At the r²SCAN+rVV10//rev-vdW-DF2 level, the surface reaction N2O_ads → NO_ads + N_ads on Mo(110) with 8.9 × 10¹⁴ cm⁻² of preadsorbed Cl (periodic surface cell of 1.12 square nanometres) (remark: the same calculation in rev-vdW-DF2 missed its lab check on clean surfaces' barriers; the layer rearranges into a higher form than its reference, and a lower one may exist; an adsorbed state may be short-lived) shows a transition-state energy relative to the adsorbed reactant of 0.57 eV.

According to rev-vdW-DF2, the elementary step CH3CH2I(ad) → C2H5(ad) + I(ad) on acac-modified Rh(111) (ligand density 1.9 nm⁻²) (1.57 nm² cell, acac: acetylacetonate) (remark: this method missed its lab check on clean surfaces' barriers) has a transition-state energy relative to the adsorbed reactant of 0.40 eV and a transition-state energy relative to the separately adsorbed products of 1.84 eV.

At the rev-vdW-DF2 level, the N2O* → NO* + N* step on an Ru(0001) slab with 1.9 chd per nm² already adsorbed (1.59 nm² cell, chd: 1,3-cyclohexadiene) (remark: this method missed its lab check on clean surfaces' barriers) shows a transition-state energy relative to the adsorbed reactant of 0.21 eV, a transition-state energy relative to the separately adsorbed products of 2.12 eV and a saddle-point energy with respect to the gaseous reactant of -1.39 eV.

At the r²SCAN+rVV10//rev-vdW-DF2 level, decomposition of adsorbed CHCCHCHC to adsorbed CHCHC and adsorbed CHC on the Ir(100) surface (remark: the same calculation in rev-vdW-DF2 missed its lab check) shows a transition-state energy relative to the adsorbed reactant of 1.80 eV.

At the RPBE//rev-vdW-DF2 level, the reaction Ru(cyclo[C(CH2CH2)CHCHCHCH])(EtCp)* → Ru(EtCp)* + cyclo[C(CH2CH2)CHCHCHCH]* on Al/Ru-terminated RuAl(110) (remark: an adsorbate's ring lies on the surface, and has nearly left its metal) shows a transition-state energy relative to the adsorbed reactant of 0.59 eV.